Computed values

r2SCAN meta-GGA run on monoclinic La2AgAu [P21/m] finished: Im ε_inter at ħω = 3 eV = 5.4, Im ε_inter at ħω = 5 eV = 4.8
r2SCAN meta-GGA run on monoclinic CoNi3Rh2 [C2/m] finished: ρλ along the worst axis = 11.4 ×10⁻¹⁶ Ω m², degree of transport spin polarisation = 21 %
r2SCAN meta-GGA run on Li3Pu2Cl8 [P-1] finished: modulus of the Pu atomic spin moment with SO coupling = 4.93 μ_B, net spin magnetic moment including spin–orbit interaction = 10.72 μB per formula unit
r²SCAN+rVV10 run on monoclinic Sr2LaAgSe4 [P2/m] finished: mean net atomic charge of Ag from Bader analysis = 0.42 e, mean net atomic charge of Sr from Bader analysis = 1.49 e, mean net atomic charge of La from Bader analysis = 1.86 e, mean net atomic charge of Se from Bader analysis = -1.31 e
r²SCAN+rVV10 run on rhombohedral Na2ScInI6 [R3] finished: ΔE_f = -1.22 eV/atom
r²SCAN+rVV10 run on orthorhombic GaBi (gallium bismuthide) [Fmmm] finished: Ga 4s partial density of states at the Fermi level per eV per Ga atom = 0.10, Ga 4p partial density of states at the Fermi level per eV per Ga atom = 0.24, Bi 6s partial density of states at the Fermi level per eV per Bi atom = 0.037, Bi 6p partial density of states at the Fermi level per eV per Bi atom = 0.44
r2SCAN meta-GGA run on orthorhombic Ca4Au [Fdd2] finished: distance between the nearest calcium and gold atoms = 2.89 Å
r2SCAN meta-GGA run on hexagonal Ti4SnC3 [P63/mmc] finished: shear modulus μ = 137 GPa, modulus of elasticity = 331 GPa, Poisson's ratio = 0.20, crystal density = 5.76 g cm⁻³, bulk modulus of elasticity = 185 GPa, universal anisotropy index (5G_V/G_R + K_V/K_R − 6) = 0.04